Simulation summary

LaMn4Am3O12 (Pm, No. 6) was studied in r²SCAN+U, where its unsigned on-site spin magnetic moment (Mn, w/ SOC) equals 3.36 μB, its unsigned on-site spin magnetic moment (Am, w/ SOC) equals 5.19 μB and its net spin magnetic moment including spin–orbit interaction equals 1.25 μB per formula unit.

Cs2YPaSe4 (P2/m) was studied in r²SCAN+rVV10, where its Vzz(Y) equals 1.10 ×10²¹ V/m² and its asymmetry parameter η of the Y EFG tensor equals 0.25.

BaAuGa (P-6m2, No. 187) was studied in r2SCAN, where its number of electrons in occupied 5p states per Ba atom equals 6.0, its DOS-weighted average of E − EF over occupied Ba 5p states equals -13.74 eV, its number of electrons in occupied 5d states per Au atom equals 9.7, its DOS-weighted average of E − EF over occupied Au 5d states equals -4.69 eV, its number of electrons in occupied 4s states per Ga atom equals 1.6 and its DOS-weighted average of E − EF over occupied Ga 4s states equals -5.96 eV.

RuPS (P21, No. 4) was studied in r2SCAN, where its bulk modulus B equals 180 GPa.